Calculated properties

compound & space group & case & functional & DOS near EF (about ±0.2 eV) [states/eV per atom] \\
\hline
La4YSe5(110) surface & #139 & t_film = 6.0 Å & GGA-PBEsol & 0.459 \\
TiTa2W8 & - & (001) slab, film thickness ~14 Å, plane indexed on the ordered lattice, Mo replacing the outermost W atoms & WC & 0.771 \\